Relaxed structures from a DFT study of interstitial Ni at the Ga core of the perfect 60° dislocation in GaAs (F-43m)

They can include metastable forms and reference structures, such as a clean host or a free molecule. Learned potentials proposed many of the starting structures, and made any amorphous part.

The defect in the dipole's cell (As288Ga288Ni), relaxed in r2SCAN:
577
Lattice="18.9511 -19.7375 -0.8986 22.6495 19.7375 0.508 0 0 16.0337" pbc="T T T"
As 24.761 -0.438 -0.229
As 22.984 -3.711 0.006
Ga 18.324 -2.878 -0.004
Ga 25.281 -2.867 0.004
Ni 31.489 -0.9 -0.043
Ga 23.168 -6.171 0.137
As 16.09 -3.755 0.084
As 30.265 -3.144 0.11
As 20.661 -16.856 0.211
Ga 23.041 -16.018 0.207
As 23.201 -13.548 0.235
Ga 25.566 -12.747 0.25
As 25.619 -10.249 0.227
Ga 20.927 -9.449 0.221
As 20.864 -6.991 0.16
As 27.979 -6.852 0.195
Ga 16.261 -6.196 0.223
Ga 30.332 -5.863 0.246
Ga 16.166 -16.009 0.268
As 16.291 -13.564 0.328
Ga 18.593 -12.731 0.266
As 18.625 -10.279 0.266
Ga 27.968 -9.394 0.265
Ga 14.064 -9.485 0.388
As 14.006 -7.062 0.39
Ga 11.641 -3.021 0.414
As 11.136 -0.646 0.385
As 11.781 -10.296 0.514
Ga 33.074 -2.689 0.502
Ga 9.472 -6.375 0.621
Ga 36.135 0.501 0.649
As 7.161 -7.06 0.727
As 9.468 -3.992 0.744
As 40.447 -0.432 0.664
As 33.784 -0.32 0.826
As 36.509 2.915 0.844
Ga 5.174 -2.859 0.877
Ga 1.219 0.444 1.049
Ga 32.094 3.962 1.043
Ga 34.436 7.035 0.968
As 5.717 -0.442 1.074
Ga 8.141 0.333 1.067
As 8.827 2.749 1.138
As 32.122 6.35 1.068
As 29.891 3.036 1.173
As 11.316 6.016 1.248
Ga 27.571 7.043 1.244
Ga 29.813 10.268 1.167
Ga 11.358 3.459 1.265
Ga 13.65 6.938 1.325
As 13.657 9.466 1.271
As 27.527 9.469 1.26
Ga 16.006 10.279 1.349
Ga 25.336 13.581 1.342
Ga 25.444 3.741 1.418
As 18.403 6.157 1.409
As 25.311 6.185 1.36
Ga 20.71 6.984 1.408
As 20.67 9.445 1.379
Ga 22.975 10.28 1.355
As 23.03 12.737 1.382
As 16.069 12.767 1.354
Ga 18.431 13.56 1.397
As 25.508 16.035 1.42
As 14.439 -0.542 1.544
As 16.246 2.841 1.463
As 23.205 2.863 1.512
Ga 18.549 3.69 1.495
As 18.635 16.026 1.46
Ga 21.011 16.869 1.466
Ga 30.396 0.655 1.553
Ga 16.666 0.39 1.668
Ga 23.595 0.423 1.745
As 21.341 -0.438 1.755
As 28.209 -0.311 1.796
As 19.504 -3.716 2.023
Ga 21.776 -2.878 1.984
As 26.56 -3.65 2.054
Ga 14.925 -2.928 2.071
Ga 28.865 -2.697 2.089
Ga 19.556 -16.018 2.225
Ga 22.048 -12.729 2.24
As 22.094 -10.264 2.227
Ga 24.423 -9.445 2.221
As 17.414 -7.015 2.227
As 24.383 -6.971 2.155
Ga 19.69 -6.17 2.158
Ga 26.706 -6.12 2.177
As 17.221 -16.876 2.262
As 19.719 -13.56 2.263
Ga 15.18 -12.732 2.348
As 29.119 -10.293 2.287
Ga 17.48 -9.46 2.276
As 31.473 -6.83 2.289
As 15.196 -10.298 2.376
Ga 12.866 -6.267 2.412
As 12.745 -3.854 2.398
Ga 10.636 -9.527 2.541
Ga 33.859 -6.114 2.453
As 34.045 -3.634 2.537
As 10.611 -7.128 2.598
Ga 36.475 -2.854 2.573
As 37.016 -0.425 2.697
Ga 39.392 0.427 2.69
Ga 32.558 0.699 2.717
Ga 6.075 -6.215 2.755
Ga 8.46 -3.098 2.79
As 6.159 -3.783 2.855
Ga 35.447 3.779 2.871
As 35.537 6.203 2.946
As 2.285 -0.419 3.048
As 33.153 3.062 2.988
As 9.048 -0.729 3.093
Ga 4.661 0.437 3.077
As 5.215 2.867 3.108
Ga 7.66 3.628 3.137
Ga 30.987 7.106 3.098
Ga 28.771 3.852 3.186
As 7.765 6.124 3.16
As 28.722 6.27 3.232
Ga 10.142 6.908 3.229
As 30.963 9.508 3.151
Ga 12.483 10.355 3.244
As 12.665 2.712 3.308
Ga 26.399 10.291 3.28
As 26.429 12.729 3.329
Ga 13.141 0.239 3.426
As 26.578 2.936 3.447
Ga 14.984 3.645 3.424
As 14.876 6.134 3.353
As 21.88 6.162 3.418
Ga 17.206 6.972 3.4
Ga 24.161 7.005 3.368
As 17.18 9.45 3.362
As 24.113 9.454 3.352
Ga 19.511 10.266 3.383
As 19.576 12.732 3.399
Ga 21.906 13.564 3.396
Ga 24.443 16.884 3.442
As 19.76 2.863 3.525
Ga 22.035 3.706 3.5
As 22.106 16.023 3.461
As 17.885 -0.442 3.721
Ga 20.143 0.415 3.717
Ga 27.028 0.536 3.742
As 24.813 -0.419 3.787
As 22.998 -3.702 4.018
Ga 18.324 -2.877 4.005
Ga 25.298 -2.855 4.019
Ga 23.176 -6.164 4.144
As 16.091 -3.753 4.093
As 20.66 -16.858 4.221
Ga 23.038 -16.021 4.216
As 23.196 -13.554 4.244
As 25.608 -10.265 4.236
Ga 20.927 -9.449 4.229
As 20.87 -6.988 4.169
As 27.954 -6.902 4.205
Ga 16.262 -6.194 4.231
As 30.313 -3.405 4.157
Ga 16.128 -16.033 4.275
As 16.278 -13.58 4.336
Ga 25.559 -12.756 4.259
Ga 18.584 -12.739 4.273
As 18.623 -10.284 4.274
Ga 27.952 -9.421 4.275
Ga 30.291 -5.955 4.269
Ga 14.067 -9.481 4.396
As 14.008 -7.06 4.399
Ga 11.642 -3.02 4.423
As 11.136 -0.644 4.393
As 11.784 -10.292 4.522
Ga 32.852 -2.718 4.503
Ga 9.473 -6.373 4.63
As 7.162 -7.057 4.736
As 40.456 -0.438 4.68
As 33.472 -0.302 4.73
Ga 35.897 0.453 4.689
As 9.469 -3.99 4.752
As 36.463 2.869 4.848
Ga 5.174 -2.862 4.886
Ga 32.136 3.961 5.03
Ga 34.443 7.04 4.972
As 5.716 -0.444 5.083
Ga 8.14 0.332 5.075
Ga 1.222 0.442 5.06
As 8.826 2.748 5.146
As 32.133 6.351 5.075
As 29.902 3.11 5.189
Ga 29.815 10.273 5.178
Ga 11.357 3.46 5.272
As 11.315 6.016 5.255
Ga 13.648 6.942 5.33
Ga 27.568 7.057 5.251
As 13.653 9.47 5.273
As 27.527 9.479 5.27
Ga 25.435 3.754 5.445
As 18.404 6.158 5.419
As 25.31 6.194 5.374
Ga 20.712 6.984 5.418
As 20.671 9.446 5.388
Ga 16.002 10.28 5.356
Ga 22.977 10.28 5.364
As 23.03 12.736 5.391
As 16.067 12.768 5.362
Ga 18.429 13.562 5.405
Ga 25.339 13.574 5.354
As 25.509 16.03 5.431
As 16.248 2.842 5.472
As 23.202 2.865 5.524
Ga 18.551 3.692 5.504
As 18.636 16.027 5.471
Ga 21.011 16.864 5.478
As 14.438 -0.541 5.552
Ga 16.664 0.392 5.677
Ga 23.606 0.425 5.744
As 21.35 -0.436 5.76
As 28.262 -0.345 5.787
As 19.507 -3.714 6.031
Ga 21.78 -2.876 5.992
As 26.594 -3.645 6.06
Ga 14.924 -2.927 6.079
Ga 28.94 -2.756 6.108
Ga 30.26 0.904 6.094
Ga 19.544 -16.021 6.229
Ga 22.043 -12.73 6.248
As 22.093 -10.264 6.235
Ga 24.422 -9.446 6.229
As 17.416 -7.013 6.235
As 24.384 -6.97 6.164
Ga 19.693 -6.168 6.165
Ga 26.71 -6.124 6.186
As 17.206 -16.882 6.265
As 19.713 -13.563 6.27
As 29.117 -10.305 6.297
Ga 17.482 -9.459 6.284
As 31.469 -6.868 6.303
Ga 15.182 -12.729 6.356
As 15.198 -10.296 6.384
Ga 12.867 -6.266 6.42
As 12.744 -3.854 6.407
Ga 10.638 -9.525 6.55
Ga 33.849 -6.113 6.458
As 34.009 -3.629 6.506
As 10.611 -7.127 6.607
Ga 36.449 -2.858 6.573
As 36.971 -0.428 6.677
Ga 39.358 0.424 6.678
Ga 6.076 -6.217 6.766
Ga 8.461 -3.098 6.799
Ga 32.564 0.723 6.801
As 6.161 -3.785 6.864
Ga 35.463 3.788 6.875
As 33.175 3.078 6.999
As 35.541 6.21 6.954
As 9.05 -0.73 7.101
As 2.286 -0.42 7.058
Ga 4.662 0.435 7.087
As 5.214 2.865 7.116
Ga 7.659 3.625 7.146
Ga 30.998 7.107 7.105
Ga 28.76 3.905 7.205
As 7.763 6.119 7.168
Ga 10.14 6.902 7.239
As 30.965 9.509 7.159
As 12.664 2.712 7.315
As 28.718 6.308 7.251
Ga 12.484 10.338 7.26
Ga 26.405 10.28 7.3
As 26.432 12.721 7.342
Ga 13.14 0.239 7.434
As 26.594 2.918 7.449
Ga 14.982 3.646 7.431
As 14.874 6.136 7.36
As 21.883 6.161 7.428
Ga 17.204 6.973 7.408
Ga 24.162 7.01 7.382
As 17.178 9.451 7.37
As 24.114 9.456 7.364
Ga 19.509 10.267 7.391
As 19.573 12.733 7.407
Ga 21.904 13.563 7.405
As 19.761 2.863 7.535
Ga 22.037 3.705 7.514
As 22.104 16.021 7.472
Ga 24.441 16.884 7.45
As 17.886 -0.441 7.727
Ga 20.146 0.415 7.722
Ga 27.034 0.5 7.742
As 24.812 -0.427 7.79
As 23.005 -3.703 8.023
Ga 18.322 -2.876 8.011
Ga 25.311 -2.863 8.021
As 16.089 -3.754 8.1
As 20.652 -16.86 8.225
Ga 23.033 -16.023 8.222
As 25.607 -10.267 8.244
Ga 20.926 -9.449 8.237
As 20.869 -6.989 8.177
As 27.953 -6.908 8.215
Ga 16.262 -6.194 8.239
Ga 23.174 -6.165 8.152
As 30.328 -3.42 8.191
Ga 16.13 -16.034 8.284
As 16.279 -13.581 8.344
As 23.193 -13.555 8.251
Ga 25.557 -12.759 8.266
Ga 18.583 -12.739 8.282
As 18.623 -10.284 8.283
Ga 27.951 -9.427 8.282
Ga 30.295 -5.975 8.278
Ga 14.067 -9.482 8.403
As 14.008 -7.06 8.407
Ga 11.641 -3.021 8.432
As 11.136 -0.645 8.402
As 11.784 -10.293 8.53
Ga 32.873 -2.739 8.508
Ga 9.472 -6.375 8.64
As 7.162 -7.062 8.747
As 40.431 -0.435 8.675
As 33.522 -0.325 8.75
Ga 35.925 0.445 8.698
As 9.468 -3.992 8.762
Ga 5.177 -2.862 8.893
As 36.47 2.867 8.855
Ga 32.139 3.962 9.034
Ga 34.443 7.04 8.98
As 5.722 -0.445 9.089
Ga 8.144 0.331 9.083
Ga 1.208 0.441 9.062
As 32.132 6.35 9.086
As 8.828 2.747 9.154
As 29.904 3.103 9.191
Ga 29.816 10.266 9.189
Ga 11.357 3.459 9.281
As 11.315 6.012 9.264
Ga 13.649 6.936 9.341
Ga 27.579 7.033 9.294
As 13.654 9.459 9.287
As 27.531 9.462 9.295
As 18.401 6.157 9.426
As 25.314 6.187 9.384
Ga 20.709 6.983 9.425
As 20.669 9.445 9.394
Ga 15.999 10.28 9.364
Ga 22.975 10.279 9.374
As 23.032 12.734 9.399
As 16.06 12.77 9.368
Ga 18.423 13.561 9.412
Ga 25.338 13.578 9.359
As 25.513 16.031 9.436
As 16.244 2.842 9.48
As 23.214 2.863 9.533
Ga 18.547 3.69 9.511
Ga 25.453 3.747 9.451
As 18.618 16.027 9.473
Ga 20.997 16.866 9.482
As 14.436 -0.542 9.56
Ga 16.663 0.391 9.683
As 21.349 -0.436 9.764
As 28.258 -0.35 9.802
Ga 23.606 0.423 9.751
As 19.503 -3.715 10.035
Ga 21.775 -2.877 9.992
As 26.589 -3.649 10.07
Ga 14.924 -2.929 10.087
Ga 28.935 -2.761 10.125
Ga 30.268 0.888 10.079
Ga 19.547 -16.02 10.239
As 22.093 -10.265 10.244
Ga 24.422 -9.447 10.238
As 17.415 -7.014 10.243
As 24.383 -6.971 10.173
Ga 19.691 -6.169 10.173
Ga 26.708 -6.127 10.194
As 17.209 -16.88 10.275
As 19.714 -13.562 10.279
Ga 22.044 -12.73 10.257
As 29.117 -10.306 10.306
Ga 17.481 -9.46 10.292
As 31.469 -6.871 10.316
Ga 15.182 -12.729 10.363
As 15.197 -10.297 10.392
Ga 12.865 -6.269 10.429
As 12.744 -3.856 10.415
Ga 33.849 -6.114 10.469
As 34.003 -3.629 10.531
Ga 10.635 -9.531 10.559
As 10.61 -7.131 10.616
Ga 36.447 -2.862 10.586
As 36.981 -0.432 10.691
Ga 39.369 0.425 10.692
Ga 6.075 -6.216 10.774
Ga 8.46 -3.098 10.809
Ga 32.571 0.732 10.778
As 6.16 -3.783 10.873
Ga 35.469 3.79 10.877
As 33.181 3.078 11.003
As 35.541 6.209 10.962
As 9.049 -0.73 11.111
As 2.29 -0.42 11.054
Ga 4.664 0.436 11.089
As 5.214 2.865 11.121
Ga 30.995 7.094 11.12
Ga 7.66 3.625 11.152
As 7.763 6.119 11.176
Ga 10.14 6.901 11.248
As 30.964 9.497 11.172
As 12.664 2.711 11.325
Ga 28.82 3.804 11.287
As 28.74 6.236 11.285
Ga 12.484 10.335 11.27
Ga 26.397 10.293 11.304
As 26.428 12.73 11.348
Ga 13.141 0.238 11.443
Ga 14.982 3.645 11.441
As 14.873 6.135 11.372
As 21.878 6.161 11.435
Ga 17.204 6.971 11.415
Ga 24.159 7.003 11.391
As 17.178 9.449 11.376
As 24.113 9.452 11.371
Ga 19.509 10.264 11.398
As 19.576 12.73 11.41
Ga 21.906 13.563 11.41
As 19.758 2.861 11.54
As 26.601 2.924 11.467
Ga 22.034 3.704 11.517
As 22.108 16.02 11.469
Ga 24.444 16.884 11.453
As 17.883 -0.444 11.733
Ga 20.141 0.413 11.726
Ga 27.02 0.517 11.745
As 24.803 -0.428 11.794
As 22.985 -3.707 12.023
Ga 18.322 -2.879 12.019
Ga 25.281 -2.866 12.017
As 16.089 -3.757 12.109
As 20.662 -16.857 12.232
Ga 23.039 -16.021 12.229
Ga 20.926 -9.45 12.246
As 20.866 -6.991 12.185
As 27.95 -6.907 12.224
Ga 16.259 -6.198 12.247
Ga 23.171 -6.168 12.16
As 30.298 -3.416 12.213
Ga 16.138 -16.03 12.294
As 23.197 -13.554 12.259
Ga 25.559 -12.757 12.274
Ga 18.586 -12.739 12.291
As 18.623 -10.284 12.291
As 25.607 -10.267 12.253
Ga 27.951 -9.425 12.289
Ga 30.287 -5.965 12.282
As 16.28 -13.578 12.353
Ga 14.06 -9.49 12.412
As 14.004 -7.067 12.415
Ga 11.642 -3.021 12.441
As 11.136 -0.646 12.411
As 11.776 -10.307 12.539
Ga 32.847 -2.741 12.533
Ga 9.472 -6.375 12.648
As 40.469 -0.44 12.669
As 33.503 -0.317 12.743
Ga 35.943 0.46 12.705
As 7.161 -7.06 12.753
As 9.469 -3.992 12.77
Ga 5.173 -2.86 12.902
As 36.471 2.878 12.865
Ga 32.112 3.912 13.039
Ga 34.43 7.021 12.989
As 5.716 -0.442 13.098
Ga 8.14 0.332 13.093
Ga 1.231 0.443 13.063
As 32.12 6.31 13.099
As 8.826 2.748 13.163
Ga 29.813 10.269 13.195
As 29.969 2.861 13.276
Ga 11.357 3.46 13.291
As 11.315 6.016 13.275
Ga 27.568 7.051 13.277
As 13.653 9.468 13.301
As 27.525 9.475 13.289
As 18.401 6.156 13.434
As 25.311 6.182 13.389
Ga 13.648 6.94 13.353
Ga 20.709 6.983 13.434
As 20.669 9.445 13.403
Ga 16.004 10.276 13.371
Ga 22.974 10.28 13.381
As 23.029 12.737 13.407
As 16.071 12.763 13.37
Ga 18.433 13.555 13.417
Ga 25.335 13.581 13.369
As 25.508 16.035 13.445
As 16.246 2.84 13.488
As 23.202 2.862 13.537
Ga 18.549 3.69 13.519
Ga 25.442 3.736 13.469
As 18.644 16.019 13.468
Ga 21.017 16.863 13.484
As 14.438 -0.543 13.569
Ga 16.665 0.39 13.692
As 21.339 -0.44 13.769
As 28.191 -0.347 13.798
Ga 23.592 0.422 13.752
As 19.502 -3.717 14.045
Ga 21.774 -2.88 14.004
As 26.53 -3.662 14.06
Ga 14.925 -2.93 14.096
Ga 28.834 -2.739 14.102
Ga 19.558 -16.018 14.245
Ga 24.421 -9.448 14.247
As 24.377 -6.976 14.182
Ga 19.69 -6.17 14.181
Ga 26.698 -6.128 14.201
As 17.224 -16.875 14.281
As 19.719 -13.56 14.287
Ga 22.048 -12.73 14.265
As 22.093 -10.266 14.253
As 29.12 -10.294 14.315
Ga 17.481 -9.46 14.3
As 17.413 -7.014 14.251
As 31.479 -6.836 14.321
Ga 15.185 -12.728 14.371
As 15.196 -10.296 14.401
Ga 12.865 -6.27 14.437
As 12.745 -3.857 14.423
Ga 33.872 -6.123 14.471
As 34.058 -3.644 14.508
Ga 30.26 0.632 14.492
Ga 10.634 -9.532 14.566
As 10.61 -7.132 14.624
Ga 36.49 -2.87 14.581
As 37.053 -0.442 14.659
Ga 39.418 0.427 14.679
Ga 6.074 -6.215 14.781
Ga 8.46 -3.098 14.816
As 6.159 -3.782 14.881
Ga 32.851 0.739 14.867
Ga 35.481 3.796 14.894
As 33.176 3.114 15.036
As 35.54 6.214 14.974
As 9.048 -0.729 15.119
As 2.285 -0.416 15.07
Ga 4.661 0.438 15.102
As 5.215 2.867 15.132
Ga 30.984 7.096 15.118
Ga 7.66 3.628 15.162
Ga 28.801 3.844 15.21
As 7.765 6.124 15.185
As 30.962 9.499 15.174
As 12.665 2.711 15.333
As 28.719 6.262 15.252
Ga 10.142 6.907 15.258
Ga 26.398 10.29 15.309
Ga 12.484 10.352 15.286
Ga 14.983 3.644 15.449
As 14.875 6.134 15.379
As 21.88 6.16 15.443
Ga 17.205 6.971 15.425
Ga 24.16 7.005 15.394
As 17.18 9.449 15.386
As 24.112 9.454 15.377
Ga 19.51 10.266 15.407
As 19.575 12.732 15.423
As 26.428 12.729 15.356
Ga 21.905 13.564 15.421
Ga 13.141 0.237 15.452
As 19.757 2.861 15.549
As 26.603 2.903 15.465
Ga 22.032 3.703 15.526
As 22.105 16.023 15.485
Ga 24.441 16.888 15.465
As 17.886 -0.443 15.744
Ga 20.145 0.413 15.738
Ga 26.977 0.47 15.773
